Computed values

With HSE06 on r²SCAN geometries, we obtain for the recoil ejection of O from the surface of monolayer of MoS2, then modified (added O: 0.7 per nm²) (momentum imparted along the outward normal to the topmost atom, O, held to the surface by 1 O-S bond, 1.40 nm² surface cell at 0 K) (remark: not checked against measurements) an energy required to fully detach neutral O without re-optimisation of any atomic positions of 3.13 eV.
With optB88-vdW//r²SCAN+rVV10, we obtain for the reaction O-H* + MoCl5 → O-MoCl4* + HCl on hydroxylated α-cristobalite SiO₂(101) (4.9 single silanols/nm²) (1.63 nm² surface unit cell) (remark: r2SCAN+rVV10 missed its lab check on barriers; a higher saddle may lie on the way) a ΔE‡ relative to the separated reactants of -1.03 eV.